DFT results

Crystal, System, Functional, Remark, Result
unsupported (101) thin film of polar orthorhombic HfO2 (space group Pmn21) with a thickness of 5 metal-atom layers, "indexed on a 3.4 × 5.1 × 3.8 Å cell, bare, faces named by its polarization as cut", HSE06 on r2SCAN+rVV10 geometries, "not checked against measurements; the film left that phase as it relaxed, and what it became depends on the search", "excess energy per surface area (mean of both faces, relative to the crystal) 1.256 J/m²; energy relative to the bulk monoclinic (P21/c) phase 545.2 meV per cation; vacuum level at the polarization's positive face minus that at its negative face -0.04 eV"
freestanding (111)-oriented cubic Fm-3m ZrO2 thin film with a thickness of 5 cation layers, with 4 H2O taken up on each face per 45 Å² cell, LDA on r2SCAN+rVV10 geometries, "not checked against measurements; the film left that phase as it relaxed, and what it became depends on the search", "excess energy per surface area (mean of both faces, relative to the crystal and free H2O at 0 K) -0.809 J/m²; energy relative to the bulk monoclinic (P21/c) phase and free H2O at 0 K -130.8 meV per cation"